{"compound": "Zn₂InPTe₂", "space_group": "Imm2", "method": "r2SCAN+rVV10", "energy of formation [eV per atom]": -0.47}
{"compound": "Zn₂Sb₂O₇", "space_group": "Fd3̄m", "system": "spin polarization neglected", "method": "r²SCAN", "energy of formation [eV per atom]": -1.47}
{"compound": "PtWSe₃", "space_group": "P3", "method": "r2SCAN+rVV10", "energy of formation [eV per atom]": -0.47}
{"compound": "Sr₂V₂O₅", "space_group": "Pnma", "method": "r2SCAN+U", "energy of formation [eV per atom]": -2.81}
{"compound": "GaHfSbO₆", "space_group": "P3̄1c", "method": "r2SCAN+rVV10", "energy of formation [eV per atom]": -2.50}
{"compound": "Ti₂CO₂", "space_group": "Pmmn", "method": "r2SCAN+rVV10", "energy of formation [eV per atom]": -2.24}
{"compound": "ThMnFeGa2", "space_group": "I-4m2", "method": "r²SCAN", "energy of formation [eV per atom]": -0.34}
{"compound": "Cr₂Sn₂S₅", "space_group": "Pc", "method": "r2SCAN+rVV10", "energy of formation [eV per atom]": -0.78}
{"compound": "ScSb₃S₆", "space_group": "Pnma", "method": "r2SCAN+rVV10", "energy of formation [eV per atom]": -0.74}
{"compound": "Y₂TiO₇", "space_group": "C2/m", "method": "r2SCAN+rVV10", "energy of formation [eV per atom]": -2.90}
{"compound": "CaCd2Cl6", "space_group": "P-31m", "method": "r²SCAN", "energy of formation [eV per atom]": -1.82}
{"compound": "BaCaGe₂O₆", "space_group": "P1̄", "system": "spin polarization neglected", "method": "r²SCAN", "energy of formation [eV per atom]": -2.52}
{"compound": "AuWSe₃", "space_group": "P2", "method": "r2SCAN+rVV10", "energy of formation [eV per atom]": -0.36}
{"compound": "Mg₄V₃O₇", "space_group": "I4/mmm", "method": "r2SCAN+U", "energy of formation [eV per atom]": -2.64}
{"compound": "Hf₆Zr₂C", "space_group": "Pmn2₁", "system": "spin polarization neglected", "method": "r²SCAN", "energy of formation [eV per atom]": -0.21}
{"compound": "Hf₂GeN₄", "space_group": "Pnma", "method": "HSE06", "energy of formation [eV per atom]": -1.16}